Calculated properties

[r²SCAN] cubic CoPb (Pm3̄m), on the lattice of CoSn: density of states N(E) averaged over approximately E_F ± 0.2 eV = 0.374 states/eV per atom, average Fermi velocity = 6.916 10⁵ m/s, spin polarisation near the Fermi level = 19.17 %, second-order elastic constant C11 = 270.7 GPa, second-order elastic constant C12 = 133.5 GPa, second-order elastic constant C44 = -5.35 GPa
[r²SCAN] rhombohedral Bi₂FeO₆Ru (R3): density of states N(E) averaged over approximately E_F ± 0.2 eV = 0.596 states/eV per atom, spin polarisation near the Fermi level = 2.05 %, maximum site-projected spin moment = 3.925 μB
[GGA-PBE] monoclinic Bi₂In₂Ni₃ (C2/m): density of states N(E) averaged over approximately E_F ± 0.2 eV = 0.496 states/eV per atom
[r²SCAN] tetragonal AgAl₃ (P4/mmm): density of states N(E) averaged over approximately E_F ± 0.2 eV = 0.331 states/eV per atom
[revTPSS] tetragonal Ge₅PbSi₄ (I4̄m2), -2% biaxial strain in the (001) plane: density of states N(E) averaged over approximately E_F ± 0.2 eV = 0.117 states/eV per atom
[GGA-PBEsol] rhombohedral Al₂CuIrSc₄ (R3̄m), +1% biaxial strain in the (0001) plane: density of states N(E) averaged over approximately E_F ± 0.2 eV = 0.614 states/eV per atom
[WC+SOC] hexagonal LiPd (P6̄m2): density of states N(E) averaged over approximately E_F ± 0.2 eV = 0.322 states/eV per atom, average Fermi velocity = 7.457 10⁵ m/s
[GGA-PBEsol] hexagonal GeMgSb₂Zn (P6̄m2), at 1 GPa: density of states N(E) averaged over approximately E_F ± 0.2 eV = 0.375 states/eV per atom
[SCAN] BaCu2As2 (I4/mmm), at 20 GPa: density of states N(E) averaged over approximately E_F ± 0.2 eV = 0.216 states/eV per atom
[PBE+D3(BJ)] trigonal ReS₃SeW (P3m1): density of states N(E) averaged over approximately E_F ± 0.2 eV = 0.480 states/eV per atom, spin polarisation near the Fermi level = 15.86 %, maximum site-projected spin moment = 0.415 μB
[GGA-PBE] tetragonal FeNi₆Pt (P4/mmm): density of states N(E) averaged over approximately E_F ± 0.2 eV = 1.202 states/eV per atom, spin polarisation near the Fermi level = -62.44 %, maximum site-projected spin moment = 2.843 μB
[PW91] trigonal CrMoN₂ (P3̄m1), +2% biaxial strain in the (0001) plane, other dimensions held: density of states N(E) averaged over approximately E_F ± 0.2 eV = 0.690 states/eV per atom, average Fermi velocity = 4.240 10⁵ m/s
[GGA-PBE] orthorhombic CoGe₃Pd₂Ti₃ (Amm2): density of states N(E) averaged over approximately E_F ± 0.2 eV = 0.778 states/eV per atom
[r2SCAN+rVV10] NbMoPt6 (P-6m2): density of states N(E) averaged over approximately E_F ± 0.2 eV = 0.546 states/eV per atom
[GGA-PBEsol] La2PdAuSi4 (Amm2): density of states N(E) averaged over approximately E_F ± 0.2 eV = 0.470 states/eV per atom
[GGA-PBEsol] orthorhombic Al₂Ba₃Si₂ (Immm), +3% biaxial strain in the (010) plane, other dimensions held: density of states N(E) averaged over approximately E_F ± 0.2 eV = 0.480 states/eV per atom, mean in-plane stress σ_∥ (positive = tensile) = 2.446 GPa